[r²SCAN+rVV10] lone Bi adatom on stepped Ti(0001) at the B step (triangular microfacet) (remark: this method missed its lab check on metal adatoms): adatom binding energy at the foot of the step, relative to the free atom (negative if bound) = -4.616 eV
[r²SCAN+rVV10] a single Zn adatom at a B step (with a triangular microfacet) of Cu(111) (remark: this method missed its lab check on metal adatoms): adatom binding energy at the foot of the step, relative to the free atom (negative if bound) = -2.156 eV
[r²SCAN+rVV10] single adatom of Pt at a step of type A (square microfacet) on Al(111) (remark: this method missed its lab check on metal adatoms; the adatom is metastable, as it's lower once it enters or rearranges the surface): adatom binding energy at the foot of the step, relative to the free atom (negative if bound) = -7.663 eV
[r²SCAN+rVV10] a single Sb adatom at a close-packed step of Ni(100) (remark: not checked against measurements): adatom binding energy at the foot of the step, relative to the free atom (negative if bound) = -5.041 eV